{"compound": "zincblende BeS", "method": "DFT-PBEsol", "remark": "without LO-TO splitting", "highest zone-center phonon frequency [cm⁻¹]": 575}
{"compound": "BrClF4K6", "space_group": "C2/m, No. 12", "method": "SevenNet-l3i5 (machine-learned potential)", "transverse speed of sound in a polycrystal [km/s]": 2.140, "elastic Debye temperature [K]": 239.7}